| formula | space group | method | result |
|---|---|---|---|
| Ta₂RhPd | P4/mmm, tetragonal | HSE06 hybrid DFT | lowest q = 0 optical phonon frequency ν_opt (minus sign if imaginary) 102.2 cm-1 |
| NbTiSi | P-62m, hexagonal | rev-vdW-DF2 | average volume per atom 15.9 A^3/atom |